Computed values

ZnGaAlS3O (No. 1) by PBEsol+D3(BJ) (remark: doubtful: it includes the strain energy of another functional's geometry) => mixing energy relative to ZnGaAlS4 and ZnGaAlO4 in the I-4 structure 33.23 meV atom⁻¹